Computed values

formula & space group & case & functional & molecular CH$_{4}$ adsorption energy (DFT, r2SCAN) [eV] \\
\hline
La3Tl2 & P4/mbm & (001) surface & r2SCAN & -0.11 \\
KW$_{5}$ReAsTe$_{7}$ & P1 & (0 0 1) surface plane & r2SCAN & -0.12 \\
Ba$_{3}$ZrTi$_{2}$N$_{6}$ & Pmmn & (0 0 1) surface plane & r2SCAN & -0.12 \\
LiThCu$_{4}$ & F$\bar{4}$3m & (1 1 1) surface plane & r2SCAN & -0.18 \\
MgTi$_{3}$N$_{4}$ & Cmmm & (2 0 1) surface plane & r2SCAN & -0.10 \\
CrTaO$_{4}$ (chromium tantalate) & P$\bar{4}$2$_{1}$m & (1 1 0) surface plane & r2SCAN & -0.33 \\
Ni$_{3}$Pt$_{4}$ & R3 & (0001) surface plane & r2SCAN & -0.09 \\
LaIr$_{2}$Ga$_{2}$ & P4/nmm & (1 0 1) surface plane & r2SCAN & -0.17 \\
Y$_{3}$NiSn$_{2}$ & Pnma & (1 0 1) surface plane & r2SCAN & -0.22 \\